DFT results

DFT (r2SCAN) run on (201)-oriented intermetallic AcAu2Cd4 surface (P42/mnm, no. 136) finished: surface energy = 0.81 J/m2
r²SCAN+rVV10 run on (201)-oriented Hf4C3O surface (Cmmm, no. 65) finished: surface energy = 2.04 J/m2
DFT (r2SCAN) run on (10-11)-oriented intermetallic LuPdIn surface (P-62m, no. 189) finished: surface energy = 1.29 J/m2
r²SCAN+rVV10 run on Ca3MgSe4 (calcium magnesium selenide) (P4/mmm, no. 123), (110) slab finished: surface energy = 0.50 J/m2
DFT (r2SCAN) run on Bi15AlO24 (bismuth aluminum oxide) (P1, no. 1), (10-1) slab finished: surface energy = 0.22 J/m2
DFT (r2SCAN) run on V3Te (vanadium telluride) (Pm-3n, no. 223), (310) slab finished: surface energy = 1.93 J/m2
DFT (r2SCAN) run on Zr2SnN (zirconium tin nitride) (P63/mmc, no. 194), (20-21) slab finished: surface energy = 1.39 J/m2
DFT (r2SCAN) run on CaPtSi3 (calcium platinum silicide) (I4mm, no. 107), (112) slab finished: surface energy = 1.08 J/m2
DFT (r2SCAN) run on (11-2)-oriented intermetallic Zr2NiGa3 surface (Cm, no. 8), spin polarisation off finished: surface energy = 1.61 J/m2
r²SCAN+rVV10 run on La5AuTe4 (lanthanum gold telluride) (I4/m, no. 87), (001) slab finished: surface energy = 0.66 J/m2
DFT (r2SCAN) run on (11-1)-oriented BiZn8In7Al8O32 surface (C2/m, no. 12) finished: surface energy = 1.43 J/m2
r²SCAN+rVV10 run on ScAu2Al (Fm-3m), (110) surface finished: surface energy = 1.43 J/m2
RPBE run on (10-10)-oriented intermetallic Pd5AgSn3 surface (P63/mcm, no. 193) finished: surface energy = 0.70 J/m2
DFT (r2SCAN) run on LiCu8Al27As18Se18 (P-4m2), (001) surface (remark: may be polar) finished: surface energy = 0.84 J/m2
DFT (r2SCAN) run on LaCo4B (P6/mmm), (11-23) surface finished: surface energy = 1.81 J/m2
DFT (r2SCAN) run on AuIn3O6 (gold indium oxide) (C2/m, no. 12), (001) slab (remark: may be polar) finished: surface energy = 0.83 J/m2
DFT (r2SCAN) run on HfRuSi (hafnium ruthenium silicide) (Ima2, no. 46), (110) slab finished: surface energy = 2.61 J/m2
DFT (r2SCAN) run on (331)-oriented intermetallic GdYAl4 surface (F-43m, no. 216) finished: surface energy = 1.41 J/m2
DFT (r2SCAN) run on Ge15RuTe8Se8 (P1), (1-11) surface finished: surface energy = 0.22 J/m2
DFT (r2SCAN) run on (10-10)-oriented Ti4GaC3 MAX phase surface finished: surface energy = 2.12 J/m2
DFT (r2SCAN) run on (012)-oriented intermetallic VFe4 surface (Fmmm, no. 69) finished: surface energy = 2.63 J/m2
DFT (r2SCAN) run on (02-21)-oriented intermetallic Li12Cd6In surface (R-3, no. 148) finished: surface energy = 0.66 J/m2
DFT (r2SCAN) run on Mg2RhGe2 (magnesium rhodium germanide) (C2/m, no. 12), (100) slab finished: surface energy = 1.12 J/m2
DFT (r2SCAN) run on (120)-oriented ordered Hg0.2Cd0.8Te surface (I-4, no. 82) finished: surface energy = 0.25 J/m2
DFT (r2SCAN) run on (100)-oriented B19 NbPt surface finished: surface energy = 2.29 J/m2
DFT-PBEsol run on Pt5Ge2 (C2/c), (010) surface finished: surface energy = 1.42 J/m2
r²SCAN+rVV10 run on (102)-oriented chalcopyrite CdGeAs2 surface finished: surface energy = 0.72 J/m2
r²SCAN+rVV10 run on (0001)-oriented TlGe3SbTe5 surface (R3m, no. 160) finished: surface energy = 0.35 J/m2
DFT (r2SCAN) run on Zn2Mn2Nb2O9 (P-3c1), (10-10) surface finished: surface energy = 0.94 J/m2
DFT (r2SCAN) run on InAlTe3 (indium aluminum telluride) (Cc, no. 9), (110) slab (remark: may be polar) finished: surface energy = 0.42 J/m2
r²SCAN+D4 run on ZrWMoO8 (zirconium tungsten molybdenum oxide) (P3m1, no. 156), (01-12) slab finished: surface energy = 0.51 J/m2
DFT (r2SCAN) run on Mn2Pd4InSb (manganese palladium indium antimonide) (R-3m, no. 166), (01-18) slab finished: surface energy = 1.05 J/m2